ScAsSe [Pnma, No. 62] | r2SCAN | compression modulus: 84 GPa
Ag3PbF7 [Cm, No. 8] | r2SCAN | main component Vzz of the EFG tensor at Pb: 1.58 ×10²¹ V/m² | lead electric field gradient (EFG) asymmetry parameter: 0.62